Simulation summary

Formula & Symmetry & Theory & Result \\
\hline
intermetallic ZrMoMn4 & #216 & r2SCAN & quadrupole coupling size (Mo) 0.659 MHz; highest NQR line (Mo) 0.185 MHz; field gradient Vzz (Mn) 1.56 ×10²¹ V/m²; field gradient's asymmetry (Mn) 0.89; quadrupole coupling size (Mn) 12.4 MHz; highest NQR line (Mn) 3.35 MHz \\
potassium ruthenium osmium oxide K2RuOs3O12 & #5 & r2SCAN & quadrupole coupling size (Ru) 10.2 MHz; highest NQR line (Ru) 2.72 MHz \\